{"compound": "cobalt monoaluminide", "space_group": "R-3m, rhombohedral", "system": "neutral cobalt vacancy (V_Co), supercell of 32 atoms", "method": "DFT (PBEsol)", "mean outward NN displacement Δr around the defect [Å]": 0.032, "largest atomic shift in the host crystal [Å]": 0.095}